Calculated properties

We ran r²SCAN on interstitial molecular N2 in amorphous In-Ga-Zn-O with In:Ga:Zn of 1:4:1 (charge 0, as an N2 molecule, with N bonded to Zn at 2.44 Å, and N bonded to no metal) (remark: a learned potential made the glass) and found that its N–N bond length is 1.095 Å, its highest harmonic LVM wavenumber of the defect in a rigid host is 2374 cm⁻¹ and its mean Bader charge on those nitrogen atoms is -0.04 e.
We ran r²SCAN on interstitial molecular N2 in amorphous In-Ga-Zn-O with In:Ga:Zn of 2:1:1 (charge 0, as an N2 molecule, with N bonded to no metal, and N bonded to Zn at 2.43 Å) (remark: a learned potential made the glass) and found that its N–N bond length is 1.095 Å, its highest harmonic LVM wavenumber of the defect in a rigid host is 2383 cm⁻¹ and its mean Bader charge on those nitrogen atoms is -0.04 e.
When interstitial N2 in amorphous In-Ga-O (In:Ga = 3:1) (charge 0, as an N2 molecule, with N bonded to In at 2.60 Å, and N bonded to In at 2.49 Å) is calculated with r²SCAN (remark: a learned potential made the glass), the N–N bond length is 1.094 Å, the highest harmonic LVM wavenumber of the defect in a rigid host is 2365 cm⁻¹ and the mean Bader charge on those nitrogen atoms is -0.07 e.
We ran r²SCAN on an interstitial N2 molecule in amorphous In-Ga-Zn oxide (In:Ga:Zn = 3:1:2) (charge 0, as an N2 molecule, with N bonded to Zn at 2.48 Å, and N bonded to no metal) (remark: a learned potential made the glass) and found that its N–N bond length is 1.095 Å, its highest harmonic LVM wavenumber of the defect in a rigid host is 2362 cm⁻¹ and its mean Bader charge on those nitrogen atoms is -0.06 e.